Simulation summary

indium zinc oxide (amorphous, 1 In per 2 Zn), In atom (bonded to 5 O at 2.10 to 2.33 Å), non-defective cell, melt-quench realization 5
functional: LAK on r2SCAN geometries
remark: such values missed their lab check, which had only other elements; a learned potential made the glass
¹¹⁵In C_Q: -129 MHz

Q³ α-cristobalite SiO2(101) surface (4.9 SiOH nm⁻²), band of the symmetric N-H stretch of weakly hydrogen-bonded NH2 bonded to N (mixed with the N-H stretch of NH bonded to Mo and N; one mode per cell) at the reacting site after the step O-MoCl4* + N2H4 → O-MoCl3(NHNH2)* + HCl (earlier: MoCl5 binds at O-H and loses Cl as HCl), lateral cell size 1.6 nm²
functional: GGA-PBEsol
remark: such values missed their lab check in r2SCAN+rVV10; the product may have lower forms
harmonic frequency: 3261 1/cm

amorphous In-Ga oxide (In:Ga = 2:1), metal with a share of the trapped electrons at interstitial H (charge -1; with two electrons trapped on metals)
functional: LAK ΔSCF on r2SCAN geometries
remark: not checked against measurements; a learned potential made the glass; some sites may ionize in a larger cell; some sites aren't minima in HSE06; some sites include a lasting rearrangement of the glass; most sites are probably less stable than at charge +1
In 3d binding energy shift scatter (1σ, 48 sites where the selected atom is In): 0.28 eV

Ru (elemental ruthenium) (P6_3/mmc), ordered substitutional alloy with V occupying 1/16 of the Ru sites, neutral Ru15V supercell, space group P-6m2, uniaxial tension along [0001], all other stress components relaxed
functional: r²SCAN
lateral strain ε_lat parallel to [2-1-10] at 1% axial extension: -0.2 %
lateral strain ε_lat parallel to [2-1-10] at 2.5% axial extension: -0.5 %
lateral strain ε_lat parallel to [2-1-10] at 5% axial extension: -1.0 %
lateral strain ε_lat parallel to [2-1-10] at 7.5% axial extension: -1.4 %
lateral strain ε_lat parallel to [2-1-10] at 8.8% axial extension: -1.6 %
lateral strain ε_lat parallel to [2-1-10] at 10% axial extension: -1.7 %

α-gallium mononitride, oxygen at the nitrogen position complexed with a missing nitrogen atom, total magnetization (μB): 0 for q = +2, 1 for q = +1, metastable minimum for q = +2
functional: DD-r2SCAN
remark: the pair isn't bound at some charges; such values missed their lab check
Franck–Condon relaxation energy in charge state +2 after a vertical transition from charge state +1: 0.80 eV
dimensionless Huang–Rhys coupling constant S for the defect relaxing in charge state +2 from its charge +1 geometry: 27
effective mode energy in charge state +2, one-dimensional +2/+1 configuration coordinate: 26 meV
Franck–Condon relaxation energy in charge state +1 after a vertical transition from charge state +2: 0.75 eV
dimensionless Huang–Rhys coupling constant S for the defect relaxing in charge state +1 from its charge +2 geometry: 24
effective mode energy in charge state +1, one-dimensional +2/+1 configuration coordinate: 26 meV

monoclinic hafnium dioxide (P2_1/c), indium at the hafnium position complexed with tantalum at the hafnium position, charge +1, spin 1/2, about C1 symmetry, nucleus: Ta with 7 O at 1.93 to 2.25 Å, part of the defect, 3.71 Å from the atom with the most spin
functional: HSE
atomic spin population (Voronoi partitioning): -0.001 electrons
spin-up minus spin-down s occupation in the atom's PAW sphere: -0.001 electrons
d contribution to the site's PAW-sphere spin magnetisation: -0.001 electrons

Ge atom dissolved interstitially in amorphous Ta2O5, in the +4 charge state, mean over the most stable site of each cell
functional: r²SCAN
remark: a learned potential made the glass
Q_B(Ge): 2.53 e
total magnetization: 0.0 μ_B

PtAl2 (platinum dialuminide) (Fm-3m), manganese at the platinum position, rich limits from the elemental reference phases or the onset of spontaneous vacancy formation, neglecting secondary compound phases
functional: RPBE on r2SCAN geometries
remark: not checked against measurements
heat of solution of bulk manganese at the Pt-rich limit: 3.12 eV
heat of solution of bulk manganese at the Al-rich limit: 0.48 eV

amorphous indium gallium zinc oxide with an atomic ratio of In:Ga:Zn = 3:1:2, hydroxyl's H at interstitial H (charge -1; with two electrons trapped on metals)
functional: LAK on r2SCAN geometries
remark: such values missed their lab check, which had only other elements; a learned potential made the glass; most sites may ionize in a larger cell; some sites aren't minima in HSE06; some sites include a lasting rearrangement of the glass; most sites are probably less stable than at charge +1
²H quadrupole coupling e²qQ/h (C_Q), average magnitude over 28 sites: 0.249 MHz
unsigned quadrupolar coupling C_Q of the ²H nucleus, lowest value among 28 sites: 0.111 MHz
largest absolute ²H quadrupole coupling constant C_Q among 28 sites: 0.300 MHz
site-to-site variation in the absolute ²H quadrupole coupling constant C_Q (1σ, 28 sites): 0.044 MHz
mean abs(C_Q) for ²H over the 8 sites whose O is coordinated to 2 In + 1 Zn: 0.266 MHz
mean abs(C_Q) for ²H over the 5 sites whose O is coordinated to 1 In + 1 Ga: 0.269 MHz

reaction cyclo[C(CH3)(CHC(CH3)(O))OSi]* → SiC(CH3)(CHC(CH3)(O))(O)* on Rh(100)
functional: r2SCAN+rVV10//rev-vdW-DF2
remark: not checked against measurements
energy change of the surface reaction, each species adsorbed on its own: 1.84 eV

SiH3N(CH3)2(ads) → N(CH3)2(ads) + SiH3(ads) on CoSi2(111) (Si termination, Co precoverage 5.4 nm⁻²), simulation cell of 1.12 nm² in the surface plane
functional: harmonic transition-state theory on optB88-vdW//rev-vdW-DF2
remark: the same calculation in rev-vdW-DF2 missed its lab check on clean surfaces' barriers; may be too fast, as any rise to the separated fragments isn't counted
log10 of the reaction probability per gas-surface collision at 300 °C: 0.0

indium gallium oxide (amorphous, 1 In per 2 Ga), O atom (of those within 4 Å) whose 1s level changes most at an O vacancy holding one H (charge -1; with two electrons trapped on metals)
functional: r²SCAN
remark: such values missed their lab check; a learned potential made the glass; some sites may ionize in a larger cell; some sites aren't minima in HSE06; some sites include a lasting rearrangement of the glass; most sites are probably less stable than at charge +1
mean abs(C_Q) of ¹⁷O bonded to 2 In and 2 Ga (3 sites): 3.03 MHz
mean abs(C_Q) of ¹⁷O bonded to 1 In and 2 Ga (8 sites): 4.89 MHz

Pr-doped monoclinic Hf0.5Zr0.5O2 (P21/c) with Pr on 18.8% of cation sites and charge-compensating vacancies on 4.69% of O sites, zero pressure, one Hf13Zr13Pr6O61 SQS
functional: HSE06 on r2SCAN+rVV10 geometries
remark: not checked against measurements; the monoclinic phase is strongly distorted; 4f levels left out
calculated E_g (counting any defect levels): 5.19 eV

aqueous-phase conversion of [Ru(C2H3O2)2(H2O)4]⁺ to [Ru(C2H3O2)2(OH)(H2O)3] with release of H⁺, ligand, in any protonation state: acetate
functional: LC-ωPBE-D3(BJ)/SMD//B3LYP-D4 with no outer waters and a literature proton hydration energy
remark: the same calculation in ωB97M-V/SMD missed its lab check; the method's mean absolute error on like measurements is 4.1 log units
−log₁₀ K_a (T = 25 °C): 2.3

gaseous SiH2(SiMe3), name: dihydrido(trimethylsilyl)silicon
functional: binary-encounter-Bethe (BEB) theory on G0W0 levels//ωB97X-D3(BJ)
remark: not checked against measurements
k_ion (Maxwellian electrons, k_BT = 2 eV): 7.1e-16 m³/s
k_ion (Maxwellian electrons, k_BT = 3 eV): 4.9e-15 m³/s
k_ion (Maxwellian electrons, k_BT = 5 eV): 2.9e-14 m³/s
k_ion (Maxwellian electrons, k_BT = 10 eV): 1.4e-13 m³/s

gas-phase proton-transfer reaction SiH2I2 + CH3SH → SiH2ISCH3 + HI
functional: r2SCAN-D4//ωB97X-D3(BJ)
Δ_rH(298 K): 12.4 kJ/mol